MEAM (force field) predicts that the (1 0 0) surface of Pt3Ni7 (#12) (film 12.8 angstroms in thickness) has a surface energy per unit area of 2.2 J m-2.